crystal  symmetry  method  hyperbolic bandwidth [eV]  average interband dielectric loss factor ε″ over the 800–2500 nm band
Ni6CuZn5  Immm  r2SCAN  0.00  25